bond scission of adsorbed MoO₂Br₂ that gives MoOBr₂* and O* on molybdenum (321) by rev-vdW-DF2 (remark: this method missed its lab check; it probably has a faster way to split; further bonds break past the saddle) → activation barrier from the adsorbed reactant 0.21 eV, energy of the transition state relative to the gas-phase reactant -6.25 eV
CH₃C(C)(CH₃)NH₂* → CH₃C(C)CH₃* + NH₂* on Ru(0001) by RPBE//rev-vdW-DF2 → activation barrier from the adsorbed reactant 1.05 eV
reaction cyclo[CCHCHCHCH]* → cyclo[CCCHCHCH]* + H* on Si-terminated ZrSi2(021) (axes c < a < b) by r²SCAN+rVV10//rev-vdW-DF2 (remark: the same calculation in rev-vdW-DF2 missed its lab check) → activation barrier from the adsorbed reactant 0.84 eV
reaction IrO(EtCp)* → Ir(EtCp)* + O* on Ir(211) by optB88-vdW//rev-vdW-DF2 (remark: the same calculation in rev-vdW-DF2 missed its lab check) → activation barrier from the adsorbed reactant 0.34 eV
reaction Rh(cod)(Cp)* → Rh(cod)* + (Cp)* on Rh(211), cod: 1,5-cyclooctadiene by r²SCAN+rVV10//rev-vdW-DF2 (remark: the same calculation in rev-vdW-DF2 missed its lab check; the slab's lower magnetic state isn't used) → activation barrier from the adsorbed reactant 0.31 eV, energy of the transition state relative to the gas-phase reactant -3.45 eV
RhH(PF₃)₄(ads) → Rh(PF₃)₄(ads) + H(ads) on Si-terminated RhSi(011) (MnP type, axes b < a < c) by r²SCAN+rVV10//rev-vdW-DF2 (remark: the same calculation in rev-vdW-DF2 missed its lab check) → activation barrier from the adsorbed reactant 0.24 eV, energy of the transition state relative to the gas-phase reactant -0.55 eV
*SiH₂CH₃ → *CH₃ + *SiH₂ on the Si-terminated (110) facet of Mo₃Si by rev-vdW-DF2 (remark: this method missed its lab check) → activation barrier from the adsorbed reactant 1.02 eV
surface reaction C₂H₅(ads) → CH₃CH(ads) + H(ads) on C49-TiSi₂(021) with Si termination (lattice parameters a < c < b) by rev-vdW-DF2 (remark: this method missed its lab check) → activation barrier from the adsorbed reactant 0.94 eV